## Al₆PN₅ (Cm, no. 8)
SevenNet-l3i5 (machine-learned potential) results
bulk modulus B: 166 GPa

## W₂MoGeSi₅ (Cm, no. 8)
DFT-PBEsol results
bulk modulus B: 221 GPa